Relaxed structures from a DFT study of a regular O atom near the interface of amorphous SiO2 on rutile SnO2(101)

They can include metastable forms and reference structures, such as a clean host or a free molecule. Learned potentials proposed many of the starting structures, and made any amorphous part.

A reaction's end (HO180Si40Sn50, charge +1), relaxed in HSE06:
271
Lattice="12.4198 0 0 1.6496 10.9909 0 0 0 26.076" pbc="T T T"
O 2.283 5.237 0.032
O 5.005 1.394 0.271
O 7.281 2.302 0.277
O 8.559 7.928 0.358
O 6.001 6.481 0.465
O 2.187 0.198 0.595
O 10.809 8.79 0.732
Sn 0.31 1.308 0.754
O 13.881 10.315 0.848
Sn 1.162 6.443 1.06
Sn 10.153 6.882 1.25
Sn 6.642 8.192 1.175
Sn 6.742 0.482 1.267
Sn 3.244 1.746 1.32
Sn 8.512 3.706 1.311
Sn 5.09 5.024 1.309
Sn 3.239 9.386 1.254
Sn 11.969 10.367 1.339
O 10.902 1.255 1.874
O 3.833 3.518 2.075
O 6.687 4.118 2.142
O 8.985 5.512 2.105
O 11.877 6.318 2.054
O 2.023 7.89 2.06
O 4.841 8.564 2.12
O 7.285 9.994 2.098
O 10.136 10.857 2.166
O 1.318 1.991 2.321
O 1.587 5.204 2.949
O 6.219 1.375 3.038
O 8.685 2.74 3.03
O 4.399 5.834 3.045
O 3.497 0.762 3.109
O 11.403 3.66 3.081
O 6.918 7.328 3.093
O 9.705 7.901 3.061
O 12.199 9.448 3.121
O 2.735 10.126 3.2
Sn 10.518 2.079 3.8
Sn 6.842 3.145 3.927
Sn 3.219 4.344 3.854
Sn 12.187 5.288 3.852
Sn 8.577 6.464 3.943
Sn 5.062 7.602 3.912
Sn 1.52 8.671 3.927
Sn 10.322 9.722 3.905
Sn 6.783 10.839 3.918
Sn 1.632 0.952 3.999
O 9.341 0.543 4.697
O 12.127 1.175 4.728
O 4.965 3.457 4.713
O 7.453 4.946 4.749
O 10.303 5.686 4.747
O 12.776 7.145 4.7
O 3.186 7.809 4.738
O 8.474 9.999 4.741
O 2.182 2.807 4.769
O 5.629 9.379 4.779
O 4.641 0.705 5.741
O 7.083 2.231 5.726
O 9.935 2.882 5.681
O 12.423 4.471 5.742
O 2.816 5.14 5.721
O 5.277 6.662 5.735
O 10.576 8.814 5.738
O 1.826 0.074 5.817
O 8.093 7.291 5.763
O 13.433 9.465 5.765
Sn 8.81 1.373 6.48
Sn 5.194 2.527 6.534
Sn 10.536 4.673 6.491
Sn 12.27 7.945 6.515
Sn 12.345 0.285 6.56
Sn 1.684 3.652 6.563
Sn 6.936 5.794 6.554
Sn 3.409 6.926 6.559
Sn 8.711 9.066 6.57
Sn 5.161 10.207 6.613
O 8.661 4.958 7.334
O 10.483 0.553 7.39
O 0.544 2.099 7.358
O 3.352 2.806 7.426
O 5.806 4.311 7.408
O 11.155 6.461 7.406
O 1.535 7.159 7.404
O 3.987 8.712 7.42
O 6.859 9.356 7.418
O 9.324 10.862 7.357
O 5.447 1.563 8.329
O 8.289 2.18 8.328
O 10.761 3.73 8.327
O 2.985 0.055 8.415
O 1.156 4.461 8.391
O 3.632 6.001 8.381
O 6.49 6.646 8.376
O 8.974 8.149 8.414
O 11.809 8.809 8.378
O 1.824 10.422 8.435
Sn 12.482 2.888 9.139
Sn 8.856 3.97 9.065
Sn 7.122 0.687 9.15
Sn 3.617 1.872 9.228
Sn 5.306 5.201 9.224
Sn 1.789 6.28 9.232
Sn 10.684 7.33 9.182
Sn 7.08 8.424 9.234
Sn 12.355 10.614 9.195
Sn 3.51 9.537 9.264
O 7.069 4.394 9.984
O 9.673 5.702 10.006
O 5.209 8.682 10.048
O 11.293 1.45 10.06
O 1.729 2.186 10.106
O 4.311 3.635 10.139
O 2.325 8.091 10.127
O 7.735 10.183 10.063
O 10.503 10.881 10.056
O 12.367 6.572 10.184
H 11.059 4.542 10.441
O 11.765 3.978 10.824
O 3.783 0.817 10.928
O 6.515 1.613 10.863
O 9.1 3.141 10.93
O 2.08 5.25 10.954
O 4.818 6.076 11.005
O 7.391 7.425 11.005
O 12.573 9.707 11.049
O 10.128 8.104 11.076
O 2.963 10.416 11.107
Sn 7.151 3.308 11.672
Sn 9.036 6.54 11.715
Sn 10.631 2.213 11.814
Sn 5.431 0.037 11.873
Sn 1.997 1.157 11.892
Sn 3.751 4.537 11.94
Sn 5.476 7.847 11.94
Sn 10.708 9.891 11.861
Sn 12.749 5.593 11.958
Sn 1.806 9.005 11.985
O 12.572 1.799 12.563
O 6.259 9.471 12.639
O 7.968 5.242 12.733
O 10.756 5.771 12.719
O 9.034 10.782 12.67
O 9.616 0.788 12.811
O 3.225 2.795 12.805
O 5.707 4.228 12.786
O 3.543 8.115 12.752
O 1.289 7.119 12.938
O 1.01 4.181 13.121
O 7.814 2.543 13.309
O 5.263 1.236 13.447
O 10.931 3.384 13.438
Si 8.094 1.006 13.564
O 3.396 5.546 13.589
O 5.969 6.831 13.56
O 11.07 9.197 13.642
O 2.636 0.605 13.676
Si 12.509 3.026 13.729
Si 6.563 5.378 13.655
Si 2.805 7.002 13.734
O 13.643 9.676 13.773
Si 3.812 1.692 13.963
Si 10.551 5.191 14.339
Si 12.303 9.459 14.665
O 10.162 6.696 14.903
O 9.385 4.329 15.03
O 7.872 0.771 15.11
O 0.383 2.333 15.113
O 12.02 4.93 15.054
O 6.855 4.954 15.162
O 2.826 7.52 15.242
O 3.909 2.178 15.496
O 12.19 8.184 15.693
O 12.096 10.691 15.703
Si 8.147 4.497 16.044
Si 10.9 7.352 16.188
Si 7.546 1.458 16.554
O 7.864 3.038 16.647
Si 12.54 5.17 16.611
Si 12.454 2.26 16.689
O 1.526 5.885 16.733
Si 2.743 6.93 16.75
O 5.987 1.237 16.923
O 10.957 1.798 17.036
Si 4.619 2.122 16.964
Si 10.176 0.379 17.146
O 4.014 6.011 17.097
O 9.766 8.019 17.11
O 1.11 1.225 17.228
O 8.481 5.612 17.15
O 11.435 6.171 17.189
O 5.074 3.627 17.34
O 12.618 3.74 17.32
O 8.616 0.677 17.479
O 2.598 8.159 17.802
Si 8.846 6.972 17.962
O 3.576 1.525 18.056
Si 4.721 4.986 18.117
O 7.529 7.828 18.261
O 12.397 10.521 18.396
Si 2.084 1.046 18.489
O 5.056 8.299 18.501
O 5.976 5.791 18.748
O 3.686 10.467 18.827
Si 3.608 8.868 18.88
Si 6.223 7.369 19.06
O 3.806 4.543 19.366
O 9.511 6.553 19.358
O 1.462 1.953 19.692
Si 12.44 10.565 20.011
O 3.244 8.462 20.393
O 12.085 0.383 20.534
O 9.491 0.335 20.607
O 6.383 7.595 20.645
O 12.509 9.062 20.557
Si 0.377 1.778 20.899
Si 9.773 6.336 20.922
Si 3.876 4.584 20.97
O 11.689 2.946 21.201
O 9.798 4.767 21.241
O 1.383 6.912 21.326
O 11.206 6.918 21.315
O 2.527 3.852 21.444
O 3.905 6.116 21.443
O 7.947 9.593 21.402
Si 2.918 7.38 21.542
Si 12.489 7.812 21.564
O 5.761 1.251 21.655
O 5.131 3.795 21.66
O 8.646 7.06 21.819
Si 7.414 8.092 21.775
Si 9.308 0.856 22.129
Si 10.45 3.572 22.076
O 9.28 2.461 22.216
O 1.229 1.733 22.284
Si 8.063 10.912 22.329
Si 5.178 2.452 22.572
O 7.956 0.219 22.711
Si 2.275 2.886 22.7
O 10.629 0.402 22.951
O 3.05 7.993 23.008
O 3.673 2.202 23.138
O 12.499 8.323 23.1
O 6.679 8.161 23.217
O 10.837 4.108 23.579
O 4.678 9.866 23.72
O 7.195 10.647 23.663
O 1.71 3.895 23.827
O 6.107 2.472 23.92
O 2.11 10.286 23.887
Si 3.269 9.165 24.082
Si 6.19 9.451 24.098
Si 11.524 0.061 24.232
O 10.292 8.44 24.418
Si 11.942 8.414 24.593
O 11.785 1.385 25.116
O 12.19 10.016 25.099
Si 10.788 4.427 25.169
Si 1.474 4.014 25.392
Si 5.855 2.58 25.501
O 10.32 5.902 25.604
O 12.717 7.413 25.585
O 3.249 8.515 25.561
O 5.112 3.96 25.738
Si 9.544 9.033 25.715
O 6.28 9.27 25.672
O 9.054 10.533 25.729
O 12.322 4.237 25.757
O 1.896 2.592 26.04
O 9.78 3.415 25.965
